Simulation summary

[r2SCAN] CaScPd2 (space group P4/mmm): imaginary dielectric function ε2 (interband only) at 0.5 eV = 41, imaginary dielectric function ε2 (interband only) at 0.75 eV = 32, imaginary dielectric function ε2 (interband only) at 1 eV = 31, imaginary dielectric function ε2 (interband only) at 1.25 eV = 24, imaginary dielectric function ε2 (interband only) at 1.5 eV = 12, imaginary dielectric function ε2 (interband only) at 2 eV = 6.2